DFT results

## tetragonal Au3BaSi (I4mm, tetragonal), (100) facet, 4.7 Å film
HSE06 results
calculated electronic band gap: 0.00 eV

## trigonal Mn9Si2Ge (P-3m1, trigonal)
PET-OMat-S (machine-learned potential) results
volume per atom: 11.9 A^3/atom

## orthorhombic Ru2TaTi (Cmmm, orthorhombic), Mn_Ru (site 1 of 2), 1 in 12
r²SCAN results
DOS near EF (about ±0.4 eV): 0.821 states/eV per atom

## tetragonal Zn2AuY3 (P4/mmm, tetragonal)
r2SCAN-L results
remark: doubtful: it includes the strain energy of another functional's geometry
formation energy: -0.54 eV/atom